r2SCAN meta-GGA gives Pb4CdS2Se3 (R-3m) (fixed Pb4MgS2Se3 cell) a direction-averaged hole mass mh (harmonic mean) of 0.221 m_e, a GH of 26.03 GPa, a Young's modulus (Voigt–Reuss–Hill average) of 68.42 GPa, an elastic modulus C11 of 92.41 GPa and an elastic modulus C12 of 44.43 GPa.
r2SCAN meta-GGA gives cesium lithium tin chloride (CsLiSn4Cl10) (I422) a direction-averaged hole mass mh (harmonic mean) of 1.537 m_e.